First-principles data

[SevenNet-0 (machine-learned potential)] Ca2MoO5 (C2, No. 5), (001) in-plane biaxial strain of -1.5%: strain-induced change in total energy = 2.362 meV atom⁻¹, average of the two in-plane principal stresses (tension taken as positive) = -1.633 GPa
[MACE-MPA-0 (machine-learned potential)] Sc2VAsO8 (I-4, No. 82), ε = +2% along [001], all other strain components zero: strain-induced change in total energy = 2.294 meV atom⁻¹, longitudinal stress in uniaxial tension (+) or compression (−) = 3.249 GPa
[PET-MAD-S 1.6 (machine-learned potential)] RaN2 (C2/c, No. 15), (010) in-plane biaxial strain of +0.75%: strain-induced change in total energy = 0.335 meV atom⁻¹, average of the two in-plane principal stresses (tension taken as positive) = 0.357 GPa
[PET-OMAD-S (machine-learned potential)] V3WCN2 (Imm2), -1.2% biaxial strain in the (010) plane: strain-induced change in total energy = 6.022 meV atom⁻¹, average of the two in-plane principal stresses (tension taken as positive) = -8.472 GPa
[DFT-HSE06] NbCo2 (P6_3/mmc, No. 194), ε = -1.5% along [0001], all other strain components zero (remark: doubtful): strain-induced change in total energy = 2.757 meV atom⁻¹, longitudinal stress in uniaxial tension (+) or compression (−) = -4.252 GPa
[PET-MAD-S 1.6 (machine-learned potential)] Ni12AlP3 (P4/mmm), +0.8% biaxial strain in the (100) plane: strain-induced change in total energy = 1.273 meV atom⁻¹, average of the two in-plane principal stresses (tension taken as positive) = 2.345 GPa
[GFN1-xTB (tight binding)] BC8 Si, uniaxial strain ε = +3% along [110]: strain-induced change in total energy = 5.553 meV atom⁻¹, longitudinal stress in uniaxial tension (+) or compression (−) = 2.882 GPa
[GAM] HfSi4C4Sn (Cm, No. 8), (001) in-plane biaxial strain of +1.5%: strain-induced change in total energy = 4.171 meV atom⁻¹, average of the two in-plane principal stresses (tension taken as positive) = 3.025 GPa
[MACE-MPA-0 (machine-learned potential)] Ba2PrRuO6 (P4/mmm, No. 123), uniaxial strain ε = +1.5% along [100]: strain-induced change in total energy = 1.634 meV atom⁻¹, longitudinal stress in uniaxial tension (+) or compression (−) = 2.145 GPa
[PBEsol+D3(BJ)] Ga3AlPAs3 (Pmm2), +3% uniaxial strain along [100]: strain-induced change in total energy = 6.770 meV atom⁻¹, longitudinal stress in uniaxial tension (+) or compression (−) = 3.285 GPa
[PET-OMat-S+D3(BJ) (machine-learned potential)] half-Heusler YNiBi, (001) in-plane biaxial strain of +2%: strain-induced change in total energy = 10.47 meV atom⁻¹, average of the two in-plane principal stresses (tension taken as positive) = 3.675 GPa
[DFT-PBEsol] Ruddlesden–Popper Li2SrNb2O7 (I4/mmm, No. 139), (001) in-plane biaxial strain of -1%: strain-induced change in total energy = 2.591 meV atom⁻¹, average of the two in-plane principal stresses (tension taken as positive) = -3.480 GPa